DFT results

| crystal | space group | method | result |
|---|---|---|---|
| TaNb12In3 | #202 | r2SCAN | incompressibility 164 GPa |
| MgZrN2 | #141 | HSE06 | E_f -1.49 eV atom⁻¹ |